Ta5N6 (space group P63/mcm), interstitial H, under 1 bar of H2, if no compound forms / RPBE on rescaled r2SCAN geometries (remark: not checked against measurements; the real crystal is probably full of vacancies, unlike this ideal one) / log10 of the equilibrium concentration of dissolved H in atoms per host atom at 100 °C: -17.4 / log10 of the equilibrium concentration of dissolved H in atoms per host atom at 400 °C: -11.4 / log10 of the equilibrium concentration of dissolved H in atoms per host atom at 800 °C: -8.6